Calculated properties

Compound & Case & Theory & Remark & Potential energy (relative to the slab at rest and the projectile far away) [eV] \\
\hline
initially bare Si(100), with buckled dimers (p(2×2)), after adding 13.5 F per nm² & one impact of a neutral 50 eV Ar atom, incident along the normal, on a line that passes 1.99 Å from F 0.9 Å above the top and 1.23 Å from F 0.2 Å below the top, slab at 0 K, at the moment of the greatest force on the projectile & RPBE on r²SCAN geometries & not checked against measurements; one trajectory, not a mean & 9.72 \\
clean m-HfO$_2$($\bar{1}$11) & one impact of a neutral 50 eV Ar atom, polar angle 55° from the surface normal, flight line 1.49 Å from O 0.6 Å down from the top and 0.70 Å from Hf 0.9 Å down from the top, slab temperature 0 K, taken at the force maximum on the projectile & PBEsol on r²SCAN geometries & not checked against measurements; one trajectory, not a mean & 25.34 \\